Q: What does r2SCAN meta-GGA give for a Ga atom (bonded to 4 O; 3.90 Å from the defect) at an O vacancy (charge +2; the missing O was bonded to 2 In and 1 Zn; nearest metals In at 2.4 Å, Zn at 2.5 Å, In at 2.6 Å, In at 3.3 Å and In at 3.6 Å) in amorphous multicomponent oxide with In, Ga and Zn cations in a mole ratio of 10:1:1 (remark: such values missed their lab check; a learned potential made the glass; the structure isn't a minimum in HSE06; includes a lasting rearrangement of the glass)?
A: The quadrupole coupling C_Q of ⁷¹Ga is 20.2 MHz and the field-gradient asymmetry η is 0.21.